Simulation summary

With r2SCAN, we obtain for LiInC12 (No. 191) (remark: doubtful: it relaxed to a cell whose proportions differ from the given one's by over 8%) a density of states within about 0.4 eV of the Fermi level of 0.217 states/eV per atom.